{"compound": "Na4AuTl", "space_group": "Fmmm", "method": "DFT (r2SCAN)", "energy of formation [eV/atom]": -0.21}